First-principles data

Crystal	Space group	Case	Functional	Result
Ca$_{2}$OBr$_{2}$	#65	-	HSE06@PBE	theoretical E$_{g}$^dir 4.518 eV
K$_{3}$TaNb$_{2}$O$_{9}$	#123	applied [001]–[110] shear of +1.12%	PBEsol	avg. NN distance r$_{NN}$ 2.119 angstrom; shortest Nb–neighbor distance in the first coordination shell 1.907 angstrom; maximum distance from Nb to its first-shell neighbors 2.084 angstrom